Calculations on MnCoNi (I4mm) with GGA-PBEsol (remark: doubtful) yield a ΔH$_{f}$ of 0.02 eV per atom. Calculations on ordered Ge$_{0.5}$Si$_{0.5}$S$_{2}$ (P$\bar{4}$m2, tetragonal) with PBE+D3(BJ) yield a ΔH$_{f}$ of -0.55 eV per atom. With GGA-PBEsol, we obtain for the Hf-V-Re compound HfVRe (Imma, orthorhombic) a ΔH$_{f}$ of -0.40 eV per atom. Calculations on ordered Sn$_{0.25}$Ge$_{0.75}$ (P$\bar{4}$m2, tetragonal) with GGA-PBEsol yield a ΔH$_{f}$ of 0.04 eV per atom.